compound & symmetry & case & functional & result \\
\hline
monoclinic Al2As4Ga5Sb3 & Cm & - & r2SCAN & theoretical gap between filled and empty levels 0.000 eV \\
monoclinic Ge11Sn & Cm & Sb_Sn defect, 1 in 4 & PET-OMat-S (machine-learned potential) & substitution energy 0.2 eV \\